N12 predicts that a neutral Ga monovacancy (site 4 of 4) in Ga₅Ti₃ [Pmmm, no. 47] (32-site supercell) has a density of electronic states g(E) within roughly 0.4 eV on either side of the Fermi level of 0.617 states/eV per atom.
GGA-PBEsol predicts that CoAgRu [P2/m] has a density of electronic states g(E) within roughly 0.4 eV on either side of the Fermi level of 1.338 states/eV per atom, a spin polarization near the Fermi level of -27.93 % and a max. atomic spin moment m_s of 1.830 μ_B.
HSE predicts that Pb substituting for Ir in A15 V3Ir [Pm-3n] (12.5% Pb) has a density of electronic states g(E) within roughly 0.4 eV on either side of the Fermi level of 0.564 states/eV per atom.
GGA-PBEsol predicts that a neutral Fe monovacancy in FeGaNbNi [F4̄3m, no. 216] (32-site supercell) (remark: doubtful) has a density of electronic states g(E) within roughly 0.4 eV on either side of the Fermi level of 0.707 states/eV per atom, a spin polarization near the Fermi level of -0.17 %, a M_tot per cell of 9.308 μ_B and a max. atomic spin moment m_s of 1.366 μ_B.
GGA-PBEsol predicts that a neutral In monovacancy (site 4 of 5) in Au₃In₅Sn [P3m1, no. 156] (36-site supercell) has a density of electronic states g(E) within roughly 0.4 eV on either side of the Fermi level of 0.361 states/eV per atom.
MS-B86bl predicts that Sb substituting for Sn in CoSn2 [I4/mcm] (6.25% Sb) has a density of electronic states g(E) within roughly 0.4 eV on either side of the Fermi level of 0.508 states/eV per atom.
HSE predicts that Ta at the Hf position (6-fold site) in Ge₂Hf₃ [P4/mbm, no. 127] (dopant: Ta, 4.17%) has a density of electronic states g(E) within roughly 0.4 eV on either side of the Fermi level of 0.466 states/eV per atom.
AM05 gives Pt at the Ni position (next to 6 Fe, 4 Mn and 4 Ni) in Fe₃MnNi₂ [P4mm, no. 99] (dopant: Pt, 12.5%) a density of electronic states g(E) within roughly 0.4 eV on either side of the Fermi level of 1.185 states/eV per atom, a spin polarization near the Fermi level of -37.77 %, a M_tot per cell of 50.15 μ_B and a max. atomic spin moment m_s of 3.071 μ_B.
HSE predicts that Ag at the Ti position in L12 Pt₃Ti (1-in-8 replacement) (remark: doubtful) has a density of electronic states g(E) within roughly 0.4 eV on either side of the Fermi level of 0.320 states/eV per atom.
HSE gives Hf2Zr3C5 [C2/m] a density of electronic states g(E) within roughly 0.4 eV on either side of the Fermi level of 0.104 states/eV per atom.
r²SCAN+rVV10 predicts that HfMn₃Pt₁₂ [P4/mmm, no. 123] has a density of electronic states g(E) within roughly 0.4 eV on either side of the Fermi level of 0.638 states/eV per atom, a spin polarization near the Fermi level of 17.60 % and a max. atomic spin moment m_s of 4.180 μ_B.
BEEF-vdW gives AsIn₂Pd₃ [Cmc2₁, no. 36] a density of electronic states g(E) within roughly 0.4 eV on either side of the Fermi level of 0.441 states/eV per atom.